Computed values

When the reaction HfCp2Me2 → HfC11H13* + CH3* (HfCp2Me2 = bis(cyclopentadienyl)dimethylhafnium) at a full inhibitor layer of 3-hexyne (bound by hexyne → C6H9* + ½ H2; 2.7 per nm²) on clean copper (111) surface (1.48 nm² supercell) is calculated with r2SCAN+rVV10 (remark: a surface atom is drawn up, over an unknown barrier; an unconfirmed saddle), the transition-state Hf–C distance (reacting atoms) is 3.36 Å, the transition-state Hf–Cu distance (reacting atoms) is 2.53 Å and the transition-state C–Cu distance (reacting atoms) is 2.09 Å. When the reaction Hf(MeCp)2Me(OMe) → Hf(MeCp)2(OMe)* + Me* (opening one of the surface's Si-Si bonds; Hf(MeCp)2Me(OMe) = methoxo(methyl)bis(methylcyclopentadienyl)hafnium) on Si(100)-(2×1), with one H on each dimer atom (1.18 nm² cell, gas at 10 Pa) is calculated with transition-state theory on HSE06-D3(BJ)//r2SCAN+rVV10 (remark: r2SCAN+rVV10 missed its lab check on sticking probabilities; from a constrained structure, not a true saddle; the product can fall back, so it assumes a further step that takes 1 s; with estimated vibrations), the log10 of the net rate per site in s⁻¹ at 150 °C, for this reaction in the absence of competing ones is -11.0, the log10 of the net rate per site in s⁻¹ at 250 °C, for this reaction in the absence of competing ones is -9.6, the log10 of the net rate per site in s⁻¹ at 350 °C, for this reaction in the absence of competing ones is -9.7 and the log10 of the net rate per site in s⁻¹ at 450 °C, for this reaction in the absence of competing ones is -10.6. When the reaction O-[C4H12NSi]* + Hf(NMe2)4 → O-Hf(NMe2)3* + [C4H12NSi]NMe2 (Hf(NMe2)4 = tetrakis(dimethylamido)hafnium) at a full inhibitor layer of bis(dimethylamino)dimethylsilane (bound by SiMe2(NMe2)2 + H* → SiC4H12N* + C2H7N; 1.9 per nm²) on amorphous-like RuO2 layer on Ru(0001) with 3.8 surface OH per nm² (modelling Ru's native oxide) (1.57 nm² supercell) is calculated with r2SCAN+rVV10 (remark: not checked against measurements; one patch of a glass that a learned potential made), the reaction energy to the adsorbed products, relative to the separated reactants is -0.76 eV and the ΔE, separated reactants → separated products is -1.50 eV. When MoO2Cl2 adsorbed on a full inhibitor layer of trimethoxy(phenyl)silane (bound by SiPh(OMe)3 + H* → SiC8H11O2* + CH4O; 1.8 per nm²), less one molecule per cell, on a-Al2O3 (7.2 OH/nm²) (1.11 nm² supercell) is calculated with HSE06-D3(BJ)//r2SCAN+rVV10 (remark: not checked against measurements; includes a rearrangement of the surface; one patch of a glass that a learned potential made; the slab has a lower form), the molecular ΔE_ads (negative for binding) is -1.57 eV. We ran transition-state theory on optB88-vdW//r2SCAN+rVV10 on the reaction Mo(CO)6 → Mo(CO)5* + CO* at a full inhibitor layer of (dimethylamino)dimethyl(octyl)silane (bound by SiMe2(nOct)(NMe2) → SiC12H28N* + ½ H2; 1.1 per nm²) on bare (100) face of TiN (10 Pa gas pressure, 1.78 nm² cell) (remark: not checked against measurements; from a constrained structure, not a true saddle; its electronic state is in doubt; with estimated vibrations) and found that its common logarithm of the rate coefficient for the reverse process (per second) at 250 °C is 12.8. We ran optB88-vdW//r2SCAN+rVV10 on MoOF4 adsorbed on a full inhibitor layer of butanethiol (bound by BuSH → C4H9S* + ½ H2; 6.1 per nm²) on clean tungsten (110) surface (1.48 nm² supercell) (remark: not checked against measurements; the adsorbed precursor is ionized, so this holds only at about one per cell) and found that its molecular ΔE_ads (negative for binding) is -1.22 eV. We ran HSE06-D3(BJ)//r2SCAN+rVV10 on the reaction Si3H8 → Si2H5* + SiH3* on adsorbate-free Ge(100) with p(2×2) dimer buckling (1.28 nm² supercell) (remark: not checked against measurements) and found that its reaction energy to the adsorbed products, relative to the separated reactants is -2.43 eV. We ran r2SCAN+rVV10 on the reaction Hf(NMe2)4 → HfC8H24N4(H)* (in which the surface's O-H bond parts, with what it took from the surface in brackets; Hf(NMe2)4 = tetrakis(dimethylamido)hafnium) at a full inhibitor layer of butyl(dimethylamino)dimethylsilane (bound by SiMe2(nBu)(NMe2) + H* → SiC6H15* + C2H7N; 2.5 per nm²), less one molecule per cell, on a-HfO2 (6.7 OH/nm²) (1.19 nm² supercell) (remark: one patch of a glass that a learned potential made) and found that its transition-state N–H distance (reacting atoms) is 1.43 Å and its transition-state O–H distance (reacting atoms) is 1.11 Å. We ran transition-state theory on rev-vdW-DF2//r2SCAN+rVV10 on the reaction TaCl5 → TaCl4* + Cl* at a full inhibitor layer of butanethiol (bound by BuSH → C4H9S* + ½ H2; 5.7 per nm²) on bare Ru(0001) (1.57 nm² cell, gas at 10 Pa) (remark: not checked against measurements; an unconfirmed saddle; the inhibitors move aside, over an unknown barrier; with estimated vibrations) and found that its decadic logarithm of the rate coefficient in s⁻¹ for reaction out of the adsorbed state at 400 °C is -1.9. We ran transition-state theory on ωB97M-V//r2SCAN+rVV10 on bis(N,N'-diisopropylacetamidinato)cobalt adsorbed on a full inhibitor layer of (dimethylamino)trimethylsilane (bound by SiMe3(NMe2) + H* → SiC3H9* + C2H7N; 2.8 per nm²), less one molecule per cell, on a-SiO2 (4.1 OH/nm²) (10 Pa gas pressure, 1.45 nm² cell) (remark: not checked against measurements; one patch of a glass that a learned potential made; the slab has a lower form; with estimated vibrations) and found that its log10 of the equilibrium fractional coverage of the molecular (non-dissociated) precursor state at 250 °C, ignoring its reactions is -8.0. When the reaction Mo(CO)6 → Mo(CO)5* + CO* at a full inhibitor layer of octylphosphonic acid (bound by OctPO3H2 → PC8H18O3* + ½ H2; 5.9 per nm²), less one molecule per cell, on clean molybdenum (110) surface (10 Pa gas pressure, 1.54 nm² cell) is calculated with transition-state theory on optB88-vdW//r2SCAN+rVV10 (remark: not checked against measurements; from a constrained structure, not a true saddle; other bonds change too; the inhibitors move aside, over an unknown barrier; the reference layer relaxed to a lower form; the top may be a constrained point on the way into the layer; with estimated vibrations), the Arrhenius activation energy of the surface reaction starting from the adsorbed state at 250 °C is 4.88 eV, the decadic logarithm of the rate coefficient in s⁻¹ for reaction out of the adsorbed state at 250 °C is -38.0 and the log10 of the reaction probability at 250 °C is -48.1. We ran r2SCAN+rVV10 on the reaction Ru(tmm)(CO)3 → Ru(tmm)(CO)2* + CO* (Ru(tmm)(CO)3 = tricarbonyl(trimethylenemethane)ruthenium) at a full inhibitor layer of pyridine (bound by pyridine → C5H4N* + ½ H2; 4.2 per nm²) on clean platinum (111) surface (1.67 nm² supercell) (remark: not checked against measurements; an unconfirmed saddle) and found that its transition-state level, with the zero of energy at the separated reactants is 1.39 eV, its ΔE‡ (from the adsorbed state) is 1.90 eV and its TS energy on the inhibited surface relative to that on the uninhibited surface, each at its best site is 5.09 eV. When MoO2Cl2 adsorbed on a full inhibitor layer of bis(dimethylamino)dimethylsilane (bound by SiMe2(NMe2)2 → SiC4H12N* + C2H6N*; 1.3 per nm²) on bare C54 TiSi2(001) surface (10 Pa gas pressure, 1.57 nm² cell) is calculated with transition-state theory on rev-vdW-DF2//r2SCAN+rVV10 (remark: not checked against measurements; the slab has a lower form; with estimated vibrations), the log10 of the equilibrium fractional coverage of the molecular (non-dissociated) precursor state at 400 °C, ignoring its reactions is 0.0. When the reaction C4H10O3P* + H2O → BuPO3H2 + OH* at a full inhibitor layer of butylphosphonic acid (bound by BuPO3H2 → PC4H10O3* + ½ H2; 5.2 per nm²) on bare cubic TaN(100), distorted (1.54 nm² cell, gas at 10 Pa) is calculated with transition-state theory on rev-vdW-DF2//r2SCAN+rVV10 (remark: r2SCAN+rVV10 missed its lab check on layers' densities and losses; a structure isn't fully relaxed; its electronic state is in doubt; other bonds change too; the ideal slab's distortion is peculiar to this cell; the reference surface relaxed to a lower form), the E_a for desorption of the gaseous product (Arrhenius, 250 °C) is 2.26 eV and the log10(k_des/s⁻¹) of the gaseous product at 250 °C is 0.4. When the reaction CoCp(CO)2 → Co(CO)2* + C5H5* (CoCp(CO)2 = dicarbonyl(cyclopentadienyl)cobalt) at a full inhibitor layer of acetylacetone (enol) (bound by Hacac → C5H7O2* + ½ H2; 2.7 per nm²) on clean cobalt (0001) surface (1.47 nm² supercell) is calculated with r2SCAN+rVV10 (remark: not checked against measurements; the inhibitors move aside, over an unknown barrier), the reaction energy to the adsorbed products, relative to the separated reactants is 0.76 eV. We ran transition-state theory on HSE06-D3(BJ)//r2SCAN+rVV10 on the reaction O-H* + Mo(MeCp)(CO)2(NO) → O-Mo(CO)2(NO)* + MeCpH (Mo(MeCp)(CO)2(NO) = dicarbonyl(methylcyclopentadienyl)(nitrosyl)molybdenum) on Mo native oxide, modeled as a-MoO3 with 4.1 OH/nm² (10 Pa gas pressure, 1.46 nm² cell) (remark: r2SCAN+rVV10 missed its lab check on sticking probabilities; a higher saddle may lie on the way; a lower path may exist; a spin crossing wasn't calculated; a structure isn't fully relaxed; one patch of a glass that a learned potential made; with estimated vibrations) and found that its log10 of the net rate per site in s⁻¹ at 150 °C, for this reaction in the absence of competing ones is -4.8, its log10 of the net rate per site in s⁻¹ at 250 °C, for this reaction in the absence of competing ones is -4.4, its log10 of the net rate per site in s⁻¹ at 350 °C, for this reaction in the absence of competing ones is -4.0 and its log10 of the net rate per site in s⁻¹ at 450 °C, for this reaction in the absence of competing ones is -3.8. When the reaction MoOF3* + H2 → MoHOF2* + HF on wurtzite CoO(0001) with 5.7 bridging OH per nm² (a model of cobalt's native oxide), carrying the product of MoOF4 → MoOF3* + F* (10 Pa gas pressure, 1.40 nm² cell) is calculated with transition-state theory on optB88-vdW//r2SCAN+rVV10 (remark: not checked against measurements; its electronic state is in doubt; the precursor's own reaction is doubtful; this method nearly closes the oxide's gap), the E_a for desorption of the gaseous product (Arrhenius, 250 °C) is 0.44 eV and the log10(k_des/s⁻¹) of the gaseous product at 250 °C is 11.8. When the reaction MoCl5 → MoCl4* + Cl* at a full inhibitor layer of butanethiol (bound by BuSH → C4H9S* + H*; 3.6 per nm²) on clean CoSi2(111) whose top three atomic planes are Si, Co and Si, in that order (10 Pa gas pressure, 1.10 nm² cell) is calculated with transition-state theory on rev-vdW-DF2//r2SCAN+rVV10 (remark: not checked against measurements; each molecule is taken to wait as the bound ion; from a constrained structure, not a true saddle; the adsorbed precursor is ionized, so this holds only at about one per cell; with estimated vibrations), the Arrhenius activation energy of the surface reaction starting from the adsorbed state at 400 °C is 0.35 eV, the decadic logarithm of the rate coefficient in s⁻¹ for reaction out of the adsorbed state at 400 °C is 8.6 and the log10 of the forward turnover frequency in s⁻¹ at 400 °C, neglecting the reverse reaction is 4.1. When the reaction HfCl4 → HfCl3* + Cl* at a full inhibitor layer of aniline (bound by aniline → C6H6N* + ½ H2; 2.4 per nm²) on bare Ta(110) (1.23 nm² cell) is calculated with rev-vdW-DF2//r2SCAN+rVV10 (remark: not checked against measurements; an unconfirmed saddle), the transition-state level, with the zero of energy at the separated reactants is -0.14 eV, the ΔE‡ (from the adsorbed state) is 0.63 eV and the TS energy on the inhibited surface relative to that on the uninhibited surface, each at its best site is 2.69 eV. When the reaction O-H* + Zr(NMe2)4 → O-Zr(NMe2)3* + HNMe2 (Zr(NMe2)4 = tetrakis(dimethylamido)zirconium) at a full inhibitor layer of aniline (bound by aniline + OH* → C6H6N* + H2O; 2.3 per nm²), less one molecule per cell, on hydroxylated monoclinic ZrO2(-111) with 4.5 bridging OH nm⁻² (10 Pa gas pressure, 1.33 nm² cell) is calculated with transition-state theory on rev-vdW-DF2//r2SCAN+rVV10 (remark: not checked against measurements; other bonds change too; with estimated vibrations), the log10 of the net rate per site in s⁻¹ at 150 °C, for this reaction in the absence of competing ones is 4.2, the log10 of the net rate per site in s⁻¹ at 250 °C, for this reaction in the absence of competing ones is 4.1 and the log10 of the net rate per site in s⁻¹ at 350 °C, for this reaction in the absence of competing ones is 3.9. When bis(ethylcyclopentadienyl)ruthenium adsorbed on hydroxylated hexagonal La2O3(0001) (10.0 OH/nm²) (1.20 nm² supercell) is calculated with r2SCAN+rVV10 (remark: the slab has a lower form; the surface has many forms, and lower ones may exist), the change in the cell's dipole moment on adsorption (positive if its positive end points outward) is 0.10 e Å, the zero-point energy (ZPE) contribution to the adsorption energy is 0.03 eV and the ΔS_ads^harm at 250 °C, 1 bar is -188 J/(mol K). We ran r2SCAN+rVV10 on the reaction CCTBA → Co2(CO)5(C6H10)* + CO (CCTBA = dicobalt hexacarbonyl tert-butylacetylene) on a-Si3N4 slab terminated by NH2 (4.3 nm⁻²) and NH (4.3 nm⁻²) (1.16 nm² supercell) (remark: this method missed its lab check on barriers; its edge-sharing tetrahedra may be unusually reactive; one patch of a glass that a learned potential made; the reference surface relaxed to a lower form; the slab has a lower form) and found that its transition-state level, with the zero of energy at the separated reactants is 0.52 eV.